zircon-type O4SiZr, complex of a missing silicon atom and phosphorus replacing silicon, charge 0, spin 1/2, about Cs symmetry, nucleus: P with 4 O at 1.53 to 1.55 Å, part of the defect, 3.4 Å from the atom with the most spin
functional: HSE
remark: the isotropic part lacks core polarization
principal ³¹P hyperfine value (smallest in size): -0.67 MHz
principal ³¹P hyperfine value (middle in size): -0.99 MHz
principal ³¹P hyperfine value (largest in size): 1.43 MHz